Calculated properties

compound; system; method; remark; result
amorphous mixed oxide of indium, gallium and zinc in the atomic proportions 10:1:1; O atom (neighbours In at 2.07 Å (which has 5 O), In at 2.07 Å (5 O), In at 2.15 Å (6 O)), defect-free, quenched sample 6, rearranged to a lower-energy structure, broadened by 1 eV, energy axis aligned to the experimental ZnO peak; LAK with a full core hole on r²SCAN geometries; "not checked against measurements; a learned potential made the glass"; "peak absorption cross section at the oxygen K edge (1st peak out of 3) 0.95 Mb; σ_abs at O K-edge peak 2 of 3 0.59 Mb; O K-edge absorption cross section at the 3rd of 3 peaks 0.65 Mb"
amorphous Ga-Zn oxide (Ga:Zn = 1:1); O atom (neighbours Ga at 1.83 Å (which has 4 O), Ga at 1.84 Å (4 O), Zn at 1.95 Å (4 O), Zn at 2.33 Å (5 O)), defect-free, quenched sample 6, 1 eV broadening, energy scale calibrated to ZnO's measured peak; r²SCAN with a full core hole; "not checked against measurements; a learned potential made the glass"; "peak absorption cross section at the oxygen K edge (1st peak out of 3) 0.98 Mb; σ_abs at O K-edge peak 2 of 3 1.09 Mb; O K-edge absorption cross section at the 3rd of 3 peaks 0.62 Mb"
amorphous In-Ga-Zn oxide (In:Ga:Zn = 1:3:2); "O atom (neighbours Ga at 1.84 Å (which has 4 O), Ga at 1.90 Å (5 O), In at 2.11 Å (5 O); 2.9 Å from the defect) at an O vacancy (charge +2; the missing O was bonded to 2 Ga and 1 Zn; nearest metals Ga at 1.9 Å, Zn at 2.6 Å, Ga at 2.6 Å, Ga at 3.3 Å and Zn at 3.4 Å), 1 eV broadening, energy scale calibrated to ZnO's measured peak"; r²SCAN with a full core hole; "not checked against measurements; a learned potential made the glass"; "peak absorption cross section at the oxygen K edge (1st peak out of 5) 0.91 Mb; σ_abs at O K-edge peak 2 of 5 1.13 Mb; O K-edge absorption cross section at the 3rd of 5 peaks 0.58 Mb; O K-edge XAS intensity at the top of peak 4 of 5 (as a cross section) 0.45 Mb; O K-edge XAS intensity at the top of peak 5 of 5 (as a cross section) 0.43 Mb"
amorphous In-Ga-Zn oxide (In:Ga:Zn = 1:1:2); O atom (neighbours Ga at 1.82 Å (which has 4 O), Zn at 2.06 Å (4 O), Zn at 2.06 Å (4 O), Zn at 2.07 Å (4 O)), defect-free, quenched sample 7, 1 eV broadening, energy scale calibrated to ZnO's measured peak; r²SCAN with half a core hole; "not checked against measurements; a learned potential made the glass"; "peak absorption cross section at the oxygen K edge (1st peak out of 4) 1.12 Mb; σ_abs at O K-edge peak 2 of 4 0.92 Mb; O K-edge absorption cross section at the 3rd of 4 peaks 0.88 Mb; O K-edge XAS intensity at the top of peak 4 of 4 (as a cross section) 0.59 Mb"
amorphous In-Ga-Zn oxide (In:Ga:Zn = 2:3:1); "O atom (neighbours Ga at 1.91 Å (which has 4 O), Ga at 2.12 Å (4 O), In at 2.15 Å (5 O), In at 2.57 Å (6 O); 2.4 Å from the defect) at an O vacancy (charge 0; the missing O was bonded to 2 In and 2 Ga; nearest metals In at 1.9 Å, Ga at 1.9 Å, Ga at 2.4 Å, In at 2.4 Å and In at 3.6 Å), 1 eV broadening, energy scale calibrated to ZnO's measured peak"; r²SCAN with a full core hole; "not checked against measurements; a learned potential made the glass"; "peak absorption cross section at the oxygen K edge (1st peak out of 3) 1.24 Mb; σ_abs at O K-edge peak 2 of 3 0.90 Mb; O K-edge absorption cross section at the 3rd of 3 peaks 0.70 Mb"
amorphous In-Ga-Zn oxide (In:Ga:Zn = 5:1:6); O atom (neighbours Zn at 1.90 Å (which has 4 O), In at 2.13 Å (6 O), In at 2.17 Å (6 O), In at 2.40 Å (6 O)), defect-free, quenched sample 7, 1 eV broadening, energy scale calibrated to ZnO's measured peak; r²SCAN with a full core hole; "not checked against measurements; a learned potential made the glass"; "peak absorption cross section at the oxygen K edge (1st peak out of 3) 1.04 Mb; σ_abs at O K-edge peak 2 of 3 0.83 Mb; O K-edge absorption cross section at the 3rd of 3 peaks 0.33 Mb"
amorphous oxide of In and Zn in the atomic ratio 1:5; O atom (neighbours Zn at 1.94 Å (which has 4 O), Zn at 2.00 Å (4 O), Zn at 2.09 Å (5 O), In at 2.17 Å (5 O)), melt-quench model no. 2, without defects, 1 eV smearing, energy calibration from the experimental ZnO peak position; LAK with a full core hole on r²SCAN geometries; "not checked against measurements; a learned potential made the glass"; "peak absorption cross section at the oxygen K edge (1st peak out of 4) 0.85 Mb; σ_abs at O K-edge peak 2 of 4 0.74 Mb; O K-edge absorption cross section at the 3rd of 4 peaks 0.61 Mb; O K-edge XAS intensity at the top of peak 4 of 4 (as a cross section) 0.48 Mb"
Ga2O3 (amorphous); O atom (neighbours Ga at 1.84 Å (which has 4 O), Ga at 1.87 Å (5 O), Ga at 2.06 Å (5 O)), melt-quench model no. 7, without defects, 1 eV smearing, energy calibration from the experimental ZnO peak position; r²SCAN with a full core hole; "not checked against measurements; a learned potential made the glass"; "peak absorption cross section at the oxygen K edge (1st peak out of 3) 0.85 Mb; σ_abs at O K-edge peak 2 of 3 1.04 Mb; O K-edge absorption cross section at the 3rd of 3 peaks 1.02 Mb"